DFT results

With DFT (PBEsol), we obtain for Cd2PCl(11-20) in R3m (4.3 Å thin film) a γ_surf of 0.2 J m⁻².
With HSE06@PBE, we obtain for Ga3As2Sb in Cc a calculated E_gap of 0.9 eV.
With WC, we obtain for cubic double perovskite Ba2YNbO6(1 1 0) (8.9 Å thin film) an ionization energy of 5.1 eV.
With SevenNet-0 (machine-learned potential), we obtain for NbW in Cmmm an atomic volume of 17 Å^3/atom.
With DFT (r2SCAN), we obtain for wurtzite-derived Zn3WN4 (remark: doubtful) a CBM effective mass of 0.83 mₑ.
With hybrid DFT (HSE06), we obtain for ordered Cd0.2Zn0.8Te in I-4m2 a calculated E_gap of 1.8 eV.
Calculations on a neutral Ta-on-Li antisite defect in ferroelectric LiTaO3 (40-site supercell) with DFT (LDA) (remark: doubtful: the moment doesn't fit the electron count, so bands are partly filled on this k-mesh) yield a calculated largest Eg near the Fermi energy of 2.603 eV and a calculated energy gap between occupied and unoccupied states of 0.000 eV. In experiments on undoped LiTaO3 (R3c), the band gap is 4.8 eV.
With r2SCAN+D3(BJ)-ATM, we obtain for layered LiNbO2(11-20) (5.7 Å thin film) (remark: doubtful: it includes the strain energy of another functional's geometry) a γ_surf of 2.6 J m⁻².
With hybrid DFT (HSE06), we obtain for the (11-20) surface of NiAs-type CrTe in P63/mmc (8.1 Å film) (remark: doubtful: this k-mesh is coarse for a metal) an E_vac − EF of 4.4 eV.
Calculations on ScInGeSiO7 in P1 with DFT (PBEsol) yield a ρ_calc of 4.594 g/cm³, an average nearest-neighbour interatomic distance of 1.759 Å, a lattice parameter a of 4.832 Å, a unit-cell parameter b of 5.443 Å, a lattice parameter c of 5.448 Å and an average bond length from In to its 6 closest atoms of 2.184 Å.
Calculations on a neutral Se vacancy defect in Mg3Zn3S5Se in P3m1 (48-atom cell, chemical potentials of the pure elements) with DFT (LDA) (remark: doubtful: it includes the strain energy of another functional's geometry) yield a defect formation energy of 3.8 eV.
Calculations on CSi7(11-20) in P3m1 (9.1 Å thin film) with WC yield a CBM depth below vacuum of 4.4 eV.
Calculations on a neutral Al-on-In antisite in In2AlGaP3As in Amm2 (32-atom cell) with hybrid DFT (HSE06) yield a calculated largest Eg near the Fermi energy of 1.622 eV and a calculated energy gap between occupied and unoccupied states of 1.622 eV.
Calculations on antifluorite Mg2Ge in Fm-3m with DFT (r2SCAN) yield an atomic volume of 22 Å^3/atom.
With hybrid DFT (HSE06), we obtain for a neutral Sn-on-S antisite defect in a sheet of SnS2 (36-site supercell) (remark: doubtful) an ionization energy of 6.0 eV.
Calculations on a two-dimensional structure of Ti3SnS8 in P-3m1 (layer number N = 1) with r2SCAN+rVV10 yield a CBM depth below vacuum of 6.3 eV.